Computed values

Formula; Space group; Case; observed; Method; Remark; Result
ordered In1.5Al0.5O3; Cmc21; -; -; DFT-PBEsol; -; elastic Debye temperature θD 441.5 K
InB5PSb5; P3m1; -; -; PET-OMat-S (machine-learned potential); -; lowest optical phonon frequency at Γ (imaginary shown as negative) 23.15 1/cm
cubic antiperovskite Ca3GeO; Pm-3m; at 1 GPa; -; DFT (r2SCAN); -; 50th-percentile optical transition energy 2.334 eV
NbTi3Se6Te2; P3m1; -; -; optPBE-vdW; -; ΔHf -0.88 eV atom⁻¹
LuAu2Sn; Fm-3m; -; -; DFT (r2SCAN); -; density of states N(E) averaged over approximately EF ± 0.4 eV 0.315 states/eV per atom
Ta-W-Mn compound Ta5WMn4; P4/mmm; external pressure of 12 GPa; -; DFT (r2SCAN); -; volume change -4.291 %
akimotoite (magnesium metasilicate); -; ε_biax = +3% in the (11-20) plane; "unstrained MgSiO3 (akimotoite, R-3): density 3.8 g/cm³; unstrained MgSiO3 (ilmenite, R-3): a = 4.72, c = 13.52 Å"; hybrid DFT (HSE06); -; "c-axis lattice parameter 13.96 Å; ρ 3.656 g/cm3; ⟨dNN⟩ 1.821 Å; shortest bond length from Si to its first coordination sphere 1.757 Å; longest Si–neighbour distance in the first coordination sphere 1.848 Å; strain perpendicular to the (11-20) plane -1.501 %"
ordered CdSe0.5Te0.5; P3m1; -; -; DFT-PBEsol; -; theoretical direct band gap 0.151 eV
Sc-Ni-Pt-Co compound Sc4NiPt2Co; R-3m; -; -; PET-OMat-S (machine-learned potential); without LO-TO splitting; highest phonon wavenumber at q = 0 (without LO–TO splitting) 256 1/cm
cubic YOH; F-43m; -; -; PBEsol+U+SOC; -; electron effective mass 0.61 m₀
titanium telluride (Ti2Te); P63/mmc; -; -; PET-MAD-S 1.6 (machine-learned potential); -; mean atomic volume 20.1 A^3/atom
terbium platinum phosphide (TbPtP); F-43m; -; -; PET-OMat-S (machine-learned potential); without LO-TO splitting; highest phonon wavenumber at q = 0 (without LO–TO splitting) 185 1/cm